Simulation summary

## MgZnSe2 (space group P4/mmm)
PET-OMAD-S (machine-learned potential) results
volume: 19 Å³ per atom

## BiSc<sub>3</sub>O<sub>6</sub> (space group No. 155), R3 ordering, 38% unlike pairs
PBE results
remark: doubtful: it includes the strain energy of another functional's geometry
configurational energy relative to the ordered R3 structure containing 50% unlike pairs: 5.079 meV atom⁻¹

## Na3ScCl6 (space group P21/c), -2.4% biaxial strain in the (001) plane
PBE results
lowest Γ-point phonon frequency excluding acoustic modes (imaginary reported as negative): 37.23 cm⁻¹
mean clamped-ion dielectric constant: 2.897

## CoIr<sub>2</sub>Ru<sub>3</sub> (space group No. 164), [0001] axis strained uniaxially by +0.75%
PBE results
D(E) averaged from about 0.2 eV below to about 0.2 eV above E<sub>F</sub>: 1.063 states/eV per atom
near-E<sub>F</sub> spin polarization: -8.54 %
maximum spin magnetic moment on a single atom: 1.321 Bohr magnetons